Calculated properties

r²SCAN gives trigonal F20 Nb6 Sr3 (P-3c1) a formation energy from the elements of -3.33 eV per atom. r2SCAN+rVV10 predicts that the (100) facet of orthorhombic Sb2 Ti1 (Pnnm) has an E_surf of 0.97 J/m^2. r²SCAN gives the (1-11) surface of SrCa(SO4)2 (P-1) an ionisation energy of 7.56 eV. r2SCAN+U, at the ground state's structure predicts that orthorhombic Cs8 F14 H8 La4 Na4 O1 (Pmm2) has a Ce(III) 5d level depth below EC (est.) of 0.58 eV. r²SCAN gives the (101) facet of monoclinic La1 N3 O7 Sr5 V2 (P21) (remark: on (101), next to La, N and Sr) an E_ads(dissociated H2, adjacent fragments, r2SCAN) of -0.92 eV. r²SCAN gives Ti2Ag2C (R-3m) a mass density of 7.25 g/cm3, an energy above the convex hull of competing phases of 28 meV atom⁻¹, a crystal binding energy relative to isolated atoms of 4.98 eV per atom and a density of states at the Fermi level of 0.39 per eV per atom. r²SCAN predicts that trigonal C3 Mg1 N2 Ti4 (P3m1) has a net magnetization of 0.00 Bohr magnetons per atom. HSE gives Cs2ZnTe2 (Ibam) a calculated Eg of 3.04 eV. the study of doping limits (r2SCAN, against HSE06's band edges) gives trigonal Cu4 K3 Rb1 Se4 (P-3m1) a p-type Fermi-level pinning energy above the valence-band maximum of -1.28 eV and a depth of the n-type pinning level below the bottom of the conduction band of 0.83 eV. r2SCAN+rVV10 gives orthorhombic Al1 Sb1 Te1 Zn1 (I212121) an atomic volume of 28.7 Å^3/atom. RPBE gives the (001) facet of monoclinic Au11 Cu5 Pd2 Pt2 (C2/m) (slab: large) a H adsorption energy (RPBE) of 0.22 eV, an O adsorption energy (RPBE) of 2.10 eV and a RPBE adsorption energy of H relative to that of O of -1.88 eV. r2SCAN+rVV10 gives tetragonal Ba1 F1 Ge1 In1 (P4/nmm) a ΔE for the lowest-energy site swap of two unlike atoms of 0.93 eV. r²SCAN gives orthorhombic Ga3 Pt1 Ru2 (Cmmm) a net magnetization of 0.00 Bohr magnetons per atom. r²SCAN gives the (121) facet of orthorhombic Al2 Hf1 O5 (Pbam) an ionisation energy of 7.34 eV. r²SCAN gives cubic Mg1 Pt2 Ti1 (Fm-3m) a mass density of 12.28 g/cm3, an energy above the convex hull of competing phases of 49 meV atom⁻¹, a crystal binding energy relative to isolated atoms of 5.36 eV per atom and a density of states at the Fermi level of 0.63 per eV per atom. PBEsol, at the ground state's structure predicts that hexagonal B1 N2 O4 Rb2 Y3 (P63/mmc) has a Ce(III) 5d level depth below EC (est.) of 0.56 eV.